Simulation summary

When an O atom (bonded to 1 In, 1 Ga and 2 Zn; 2.97 Å from the defect) at interstitial H (charge -1; as H on metal; nearest metals Zn at 1.7 Å, In at 1.9 Å, Zn at 2.8 Å, Zn at 2.9 Å and Zn at 3.2 Å) in amorphous In-Ga-Zn oxide (In:Ga:Zn = 1:3:6) is calculated with HSE06 on r²SCAN geometries (remark: such values missed their lab check; a learned potential made the glass; usually not the lowest form at this charge), the ¹⁷O quadrupolar coupling constant C_Q is -2.27 MHz.
We ran B2GP-PLYP-D3(BJ)//ωB97X-D3(BJ) on the gas-phase dissociative electron attachment e⁻ + GeMe3(Me-amd) → GeMe2(Me-amd) + CH3⁻ (Me-amd: N,N'-dimethylacetamidinato) (remark: not checked against measurements) and found that its thermodynamic threshold energy at 0 K is 3.41 eV.
When the reaction MoO2Cl2* + SiH3* → MoO2Cl* + SiH3Cl* on Si-terminated Mo3Si(110) is calculated with r²SCAN+rVV10//rev-vdW-DF2 (remark: this method puts whole depositions too far uphill), the surface reaction energy ΔE, each adsorbate in its own cell is -0.23 eV.
We ran ωB97M-V//ωB97X-D3(BJ) on loss of PH3⁺ from gaseous InCl2(PH3)⁺ to leave neutral InCl2 (remark: not checked against measurements) and found that its energy of dissociation at 0 K is 3.28 eV.
When cyclo[C(CHC)CH(O)CHCHCHCH]_ads → cyclo[C(CHC)CH(O)CHCCHCH]_ads + H_ads at the ruthenium (10-11) surface is calculated with rev-vdW-DF2, the r(C···H) of the scissile bond in the transition structure is 1.61 Å, the ν_imag of the transition state (magnitude, slab frozen) is 883 cm⁻¹, the net Bader charge of the adsorbate at the transition state is -1.56 e and the ΔZPE‡ (forward) is -0.17 eV.
We ran HSE on the C_Al defect in AlN (charge 0, spin 1/2, about Cs symmetry, nucleus: Al with 4 N at 1.87 to 2.00 Å, 3.08 Å from the atom with the most spin, mean of 2 alike) (remark: the isotropic part lacks core polarization) and found that its smallest-magnitude principal value of the ²⁷Al hyperfine tensor is 18.1 MHz, its principal ²⁷Al hyperfine coupling of second-largest magnitude is 18.7 MHz and its largest-magnitude principal value of the ²⁷Al hyperfine tensor is 23.4 MHz.
We ran HSE on the Si_Zr defect in m-O2Zr (minimum-energy configuration at every charge state) (remark: the supercell may bias an open shell's anisotropy; not checked against measurements) and found that its formation energy change ΔE_form at the VBM for defect charge -1 and a -1.5% hydrostatic change in cell volume is 76 meV, its formation energy change ΔE_form at the VBM for defect charge -1 and a +1.5% hydrostatic change in cell volume is -60 meV, its change in defect formation energy at -2% biaxial strain in the (001) plane for charge state -1, with the Fermi level at the VBM is 75 meV, its change in defect formation energy at +2% biaxial strain in the (001) plane for charge state -1, with the Fermi level at the VBM is -123 meV, its formation energy relative to the unstrained crystal at -1% strain under [100] uniaxial stress, charge -1, Fermi energy at the valence band edge is 68 meV and its formation energy relative to the unstrained crystal at +1% strain under [100] uniaxial stress, charge -1, Fermi energy at the valence band edge is -69 meV.
We ran LAK on r²SCAN geometries on an O atom (bonded to 4 Ga at 1.91 to 2.04 Å) in non-crystalline Ga2O3 (pristine, quenched model 3) (remark: such values missed their lab check; a learned potential made the glass) and found that its ¹⁷O quadrupolar coupling constant C_Q is 2.17 MHz.
We ran HSE06 on r²SCAN geometries on an O atom (of a hydroxyl; neighbours Ga at 1.94 Å (which has 5 O), In at 2.18 Å (6 O), In at 2.54 Å (6 O); H at 1.022 Å; 1.02 Å from the defect) at interstitial H (charge +1; as a hydroxyl; nearest metals Ga at 2.4 Å, Ga at 2.5 Å, In at 2.5 Å, In at 2.6 Å and Ga at 3.1 Å) in amorphous oxide of In and Ga in the atomic ratio 1:1 (remark: such values missed their lab check; a learned potential made the glass) and found that its ¹⁷O quadrupolar coupling constant C_Q is -3.46 MHz and its asymmetry parameter η of the electric field gradient tensor is 0.35.
When an ordered monolayer of the thiol C12H23F3S (R-SH → RS* + H*, R = 12,12,12-trifluorododecyl, H* on a surface anion) on bare monoclinic HfO2(-111) (2.29 molecules per nm², 1 per cell) is calculated with r²SCAN+rVV10 on rev-vdW-DF2 geometries (remark: not checked against measurements), the monolayer formation energy per molecule from the uncoated substrate and the vapor (negative values favorable) is -2.82 eV.
We ran ωB97M-V/SMD//B3LYP-D4 on the aqueous cleavage of the Sn-O bond of Sn(OH)3-OSn(OH)3 (a cluster model of SnO2) by F⁻ (1 further explicit water, etchant at 1 mol/L, a path on which the metal first binds the new group) (remark: this method missed its lab check; includes the metal's uptake of water; the metal may hold too few waters; with so few waters the separated reactants lie too high, so the etchant seems too reactive; forms with a further bridge, which can be much lower, were left out) and found that its electronic energy of the post-reaction complex with respect to the separated reactants is -109.1 kJ mol⁻¹.
We ran HSE on the vacancy V_W in free-standing ML 2H-WS2 (2% tensile biaxial strain) (remark: the spin is unsure; such sites, shapes and spins missed their lab check) and found that its total magnetic moment (spin only) in charge state -2 is 2 μ_B.
We ran r²SCAN ΔSCF on r²SCAN+rVV10 geometries on an O atom (in C2H5O2; bonded to H and C) of reacted acetic acid (turned into C2H5O2 (with H from the slab, on Si)) on hydrogen-passivated Si(111) surface with one H per outermost Si atom (θ = 0.87 nm⁻²) (remark: not checked against measurements; other products may be lower) and found that its XPS chemical shift of O 1s vs. O bonded to H and C in the free AcOH molecule is -2.41 eV, its initial-state part of the O 1s shift (relative to O bonded to H and C in gaseous AcOH) is -0.57 eV and its final-state (screening) part of the O 1s shift (relative to O bonded to H and C in gaseous AcOH) is -1.84 eV.
When an In atom (bonded to 6 O at 2.06 to 2.61 Å) in amorphous In-Ga-Zn oxide (In:Ga:Zn = 2:2:1) (defect-free, quenched sample 6) is calculated with LAK on r²SCAN geometries (remark: such values missed their lab check, which had only other elements; a learned potential made the glass), the C_Q(¹¹⁵In) is 296 MHz.
When the Al-terminated θ-CuAl2(110) / 4 atomic planes of hcp Ru(0001) / Al-terminated θ-CuAl2(110) junction (bottom-to-top order, commensurate at 1:3:1 surface unit cells, ≤3.1% strain, close-packed directions aligned) is calculated with LAK + Landauer transport (remark: the same calculation in r2SCAN missed its lab check on sharp joins of pure metals; an idealized interface), the specific resistance is 2.31 fΩ m², the R̄ is 67.1 % and the areal Landauer conductance is 0.2909 ×10¹⁵ S/m².
When a T-phase (P4mm) BaTiO3 (001) layer between two grounded Pd (001) contacts (17 cation planes thick, ending in BaO, fcc Pd strained to fit the film, abrupt single-domain model, at the interface that the polarization points away from) is calculated with r²SCAN+rVV10 (remark: not checked against measurements), the d(outermost film cations–first electrode plane) is 2.60 Å, the buckling of the first electrode layer is 0.46 Å, the areal charge density σ of the nearer electrode half from Bader analysis is 0.13 e/nm², the average Bader charge of the film's outermost O atoms is -1.22 e and the maximum O–cation rumpling at the film's termination (positive for O outward) is 0.25 Å.
We ran harmonic transition-state theory on rev-vdW-DF2 on the conversion of adsorbed Cu(acac)2 and adsorbed O to adsorbed Cu(CH3C(O)CHC(CH2)O)(acac) and adsorbed OH on Cu(111) (acac: acetylacetonate) (remark: this method missed its lab check on barriers; the barrier may be too low, as DFT didn't follow the whole path; a lower minimum lies just before the saddle) and found that its log10 of the forward rate constant in site⁻¹ s⁻¹ at 200 °C and unit coverages is 9.1, its log10 of the forward rate constant in site⁻¹ s⁻¹ at 300 °C and unit coverages is 9.6 and its log10 of the forward rate constant in site⁻¹ s⁻¹ at 400 °C and unit coverages is 10.0.
When the [Au(NH3)2]⁺ cation in water (linear, S = 0) is calculated with B3LYP-D4/C-PCM with no outer waters, the largest harmonic wavenumber is 3542 cm⁻¹.
We ran r²SCAN on the recoil ejection of H from the surface of α-quartz SiO2(10-10) with 7.6 vicinal silanols per nm² (topmost H, bonded to 1 surface O atom, initial velocity along the outward normal, 1.31 nm² supercell, T = 0 K) (remark: not checked against measurements) and found that its neutral H removal energy at frozen geometry is 5.77 eV.
When the reaction Hf(OtBu)4 → Hf(OtBu)3* + OtBu* (Hf(OtBu)4 = tetrakis(tert-butoxo)hafnium) on OH-terminated a-WO3 (4.1 OH/nm²) as a model for tungsten native oxide (1.46 nm² surface unit cell) is calculated with optB88-vdW//r²SCAN+rVV10 (remark: r2SCAN+rVV10 missed its lab check on barriers; a higher saddle may lie on the way; one patch of a glass that a learned potential made), the activation barrier from the adsorbed state is 0.11 eV and the apparent activation energy relative to the separated reactants is -1.65 eV.
When an O atom (bonded to 2 In and 1 Zn; to 4 In without the defect; 2.53 Å from the defect) at interstitial H (charge -1; as H on metal; nearest metals In at 1.9 Å, In at 1.9 Å, In at 2.8 Å, Zn at 3.0 Å and Zn at 3.2 Å) in amorphous mixed oxide of indium, gallium and zinc in the atomic proportions 5:1:6 is calculated with r²SCAN (remark: such values missed their lab check; a learned potential made the glass; usually not the lowest form at this charge), the ¹⁷O quadrupolar coupling constant C_Q is -4.28 MHz and the asymmetry parameter η of the electric field gradient tensor is 0.82.
When Al5Mo [R-3c] is calculated with r²SCAN + Boltzmann transport (remark: this method missed its lab check), the ρ_a(673 K), phonon-limited is 47.5 μΩ-cm, the phonon-limited electrical resistivity along c at 673 K is 47.2 μΩ-cm and the orientationally averaged phonon-limited resistivity at 673 K is 47.4 μΩ-cm.
We ran ωB97X-D3(BJ) on the gas-phase oxidative-addition pathway from Rh(CH2CHCH2)(CO)2 + Si2H6 to Rh(CH2CHCH2)(SiH3)2(CO)2 and found that its singlet TS entropy relative to isolated reactants (T = 298 K, p = 1 bar) is -173.7 J/(mol K) and its ΔZPVE from the separated reactants to the singlet TS is 6.9 kJ mol⁻¹.
We ran r²SCAN-D4//ωB97X-D3(BJ) on gaseous Mo(iPrCp)H (name: hydrido(isopropylcyclopentadienyl)molybdenum) (remark: the singlet is spin-contaminated, so the true gap is probably about twice this; a ground state's spin is unsure) and found that its ΔE_elec(singlet − triplet) is 0.24 eV.
We ran r²SCAN on C [Fd-3m] ([111] tensile test at a constant confining pressure of 8 GPa, other stresses relaxed, stress and strain measured from the hydrostatically compressed state) and found that its smallest carbon–carbon separation at maximum stress between atoms that were neighbours at zero strain is 1.53 Å and its max. C-C interatomic distance at max. stress (zero-strain neighbor list) is 1.81 Å.
When the gas-phase dissociative electron attachment e⁻ + HNiPr2 → NHiPr⁻ + iPr (parent molecule: diisopropylamine) is calculated with CCSD(T)//ωB97X-D3(BJ) (remark: not checked against measurements), the thermodynamic threshold energy at 0 K is 2.70 eV.
We ran scalar-relativistic r²SCAN on an isolated pair of neutral Mg and Rb atoms (lowest electronic state found, spin-unrestricted) and found that its twice the total spin projection (2S_z) at 0.2 Å is 1, its twice the total spin projection (2S_z) at 0.25 Å is 1, its twice the total spin projection (2S_z) at 0.3 Å is 1, its twice the total spin projection (2S_z) at 0.35 Å is 1, its twice the total spin projection (2S_z) at 0.4 Å is 1 and its twice the total spin projection (2S_z) at 0.45 Å is 1.
When an In atom (bonded to 5 O; 3.73 Å from the defect) at an O vacancy holding one H (charge -1; as H on metal; the missing O was bonded to 3 In and 1 Ga; nearest metals Ga at 1.6 Å, In at 2.2 Å, In at 2.4 Å, In at 2.5 Å and Ga at 3.4 Å) in amorphous In-Ga-Zn oxide (In:Ga:Zn = 2:1:2) is calculated with HSE06 on r²SCAN geometries (remark: such values missed their lab check, which had only other elements; a learned potential made the glass; it may ionize in a larger cell; metals trap two of the electrons, and in HSE06 such forms are almost never as stable as charge +1; includes a lasting rearrangement of the glass), the C_Q(¹¹⁵In) is 204 MHz.
When an O atom (neighbours Ga at 1.87 Å (which has 4 O), Ga at 1.97 Å (5 O), Zn at 2.00 Å (4 O), In at 2.63 Å (6 O)) in amorphous In-Ga-Zn oxide (In:Ga:Zn = 3:1:2) (defect-free, quenched sample 4, 1 eV broadening, energy scale calibrated to ZnO's measured peak) is calculated with r²SCAN with a full core hole (remark: such values missed their lab check; a learned potential made the glass), the leading-edge position of the O K-edge XAS at σ_abs = 0.25 Mb is 532.51 eV, the normalized first moment of the O K-edge XAS spectrum over 528–548 eV is 538.79 eV, the O K-edge NEXAFS peak position (1st of 2) is 534.7 eV and the energy of the 2nd of 2 peaks in the O K-edge XANES is 538.3 eV.
When HfCl4 adsorbed on a full inhibitor layer of aniline (bound by aniline + OH* → C6H6N* + H2O; 4.3 per nm²), less one molecule per cell, on amorphous InGaZnO4 with 6.9 OH per 100 Å² of surface (1.16 nm² supercell, gas pressure 10 Pa) is calculated with transition-state theory on optB88-vdW//r²SCAN+rVV10 (remark: not checked against measurements; one patch of a glass that a learned potential made; the slab has a lower form; with estimated vibrations), the common logarithm of the fraction of sites occupied by the intact molecule at equilibrium at 250 °C, disregarding reactions is -2.2.
We ran rev-vdW-DF2 on the reaction AlH2(N(CH3)3)* → AlH2* + N(CH3)3* on Ir(111) (remark: this method puts whole depositions too far uphill; a bond is so stretched that an adsorbate may be little more than its pieces) and found that its surface reaction energy ΔE, each adsorbate in its own cell is 0.35 eV.
When the reaction phenol → C6H5O* + H* (by C-H scission) on clean tungsten (110) surface (1.13 nm² supercell, gas pressure 10 Pa) is calculated with transition-state theory on r²SCAN+rVV10 (remark: this method missed its lab check on sticking probabilities; assumes that the H is carried off; with estimated vibrations), the common logarithm of the net per-site reaction rate in s⁻¹ at 150 °C, competition from other reactions ignored is 3.4, the common logarithm of the net per-site reaction rate in s⁻¹ at 250 °C, competition from other reactions ignored is 4.3, the common logarithm of the net per-site reaction rate in s⁻¹ at 350 °C, competition from other reactions ignored is 4.3 and the common logarithm of the net per-site reaction rate in s⁻¹ at 450 °C, competition from other reactions ignored is 4.3.